Compound	System	Functional	Remark	Zero-point energy [eV]
gaseous Se(OiPr)2⁻	doublet, anion of: diisopropoxoselenium	ωB97X-D3(BJ)	-	5.290
gaseous CoH(cod)	name: (1,5-cyclooctadiene)hydridocobalt	ωB97X-D3(BJ)	a ground state's spin is unsure	5.142
gaseous Zr(tBu)(OMe)3	name: (tert-butyl)trimethoxozirconium	ωB97X-D3(BJ)	-	6.659
gaseous Ti(MeCp)H3⁺	doublet, rearranged, cation of: trihydrido(methylcyclopentadienyl)titanium	ωB97X-D3(BJ)	-	3.677
gaseous Sc(NHMe)3⁺	doublet, cation of: tris(methylamido)scandium	ωB97X-D3(BJ)	-	4.328
gaseous Co(NH2)(cod)⁺	quartet, cation of: amido(1,5-cyclooctadiene)cobalt	ωB97X-D3(BJ)	-	5.677